Formula & Space group & Functional & Result \\
\hline
CsTaO3 (caesium tantalate) & P4mm & r²SCAN & enthalpy of formation -2.80 eV per atom \\
Li3Be3As2P & Cmme & r²SCAN & compression modulus 59 GPa \\
MnAg3 & Pm-3m & r²SCAN & compression modulus 98 GPa \\
HfTi4InGaC3 & R3m & r²SCAN & calculated density 6.98 g/cm³; E_hull (compound itself excluded from the hull) 14 meV atom⁻¹; cohesion energy 6.19 eV per atom; DOS at the Fermi level 0.27 per eV per atom \\
La2HPO2 & Cmcm & r2SCAN+D4 with the gap of HSE06, with independent particles & thin-film extinction coefficient (k) at λ = 193 nm 1.18; film n at 193 nm 2.56 \\
PbAs2Te4 & C2/c & r2SCAN+rVV10 & compression modulus 22 GPa \\
WCoB & Pnma & r²SCAN & enthalpy of formation -0.37 eV per atom \\
Ba4Re6O19 & I23 & r2SCAN, Reuss's bound at 300 K & r2SCAN Reuss-averaged bulk modulus at 300 K 131.9 GPa \\